DFT results

When [Cu(C5H7NO4)(H2O)3](aq) (square pyramidal, doublet, ligand bound by 1 amine N and 1 carboxyl O; ligand, in any protonation state: L-glutamate) is calculated with B3LYP-D4/C-PCM with 12 explicit outer waters, the average bond distance between Cu and the carboxyl O of the ligand is 1.969 Å, the average Cu–N(amine) bond length is 2.018 Å, the mean Cu–O(aqua) distance is 2.154 Å, the number of solute–outer water hydrogen bonds with the solute as donor is 6 and the hydrogen-bond number NHB (donor: outer waters, acceptor: solute) is 8.